DFT results

Calculations on a Ga atom (bonded to 5 O at 1.87 to 1.95 Å) in amorphous 1:4:1 indium-gallium-zinc oxide (non-defective cell, melt-quench realization 4) with r2SCAN with semicore states (remark: such values missed their lab check; a learned potential made the glass) yield a ⁷¹Ga QCC (C_Q) of 25.4 MHz.

With DFT-r2SCAN, we obtain for a Ga atom (bonded to 4 O; 3.40 Å from the defect) at an O vacancy holding one H (charge -1; as H on metal; the missing O was bonded to 1 In and 2 Ga; nearest metals Ga at 1.4 Å, Ga at 1.6 Å, In at 2.4 Å, Ga at 2.8 Å and Ga at 3.4 Å) in amorphous In-Ga oxide (In:Ga = 1:5) (remark: such values missed their lab check; a learned potential made the glass; metals trap two of the electrons, and in HSE06 such forms are almost never as stable as charge +1) a ⁷¹Ga QCC (C_Q) of 10.6 MHz and an EFG asymmetry parameter η of 0.71.